First-principles data

At the HSE06 hybrid DFT level, PbHg3CdZn4Sn3O16 in P1 shows a calculated VBM–CBM gap of 1.51 eV.

According to DD-r²SCANH with spin-orbit coupling, YBiHf2O8 in P-1 has a calculated VBM–CBM gap of 4.01 eV.

At the r2SCAN meta-GGA level, B33 HfNi in Cmcm shows a calculated VBM–CBM gap of 0.00 eV.

At the B3LYP level, Y2O2(O2) in P3_121 shows a calculated VBM–CBM gap of 6.07 eV.

According to DD-r²SCANH with spin-orbit coupling, BiScHf2O8 in P2 has a calculated VBM–CBM gap of 3.85 eV.

At the r²SCAN+rVV10 level, HgGa2O4 in Fd-3m shows a calculated VBM–CBM gap of 1.16 eV.

According to HSE06 hybrid DFT, Sr5Cd3Sb3F7 in P4/nmm has a calculated VBM–CBM gap of 1.67 eV.

According to DD-RSH-CAM with spin-orbit coupling, Zn2GaTaN4 in Pmn2_1 has a calculated VBM–CBM gap of 4.25 eV.

At the DD-r²SCANH level, SiO2 in Pn-3m shows a calculated VBM–CBM gap of 8.88 eV. Experiment gives SiO2 (phase not stated) a band gap of 9.0 eV (300 K).

At the HSE06 hybrid DFT level, Ga7AlSb8 in F-43m shows a calculated VBM–CBM gap of 0.93 eV.

At the HSE06 hybrid DFT level, Mg4HgAl2Te4Se4 in I-4m2 shows a calculated VBM–CBM gap of 2.01 eV.

According to HSE06 hybrid DFT, LaCuBeSi2S7 in P3_1 has a calculated VBM–CBM gap of 2.60 eV.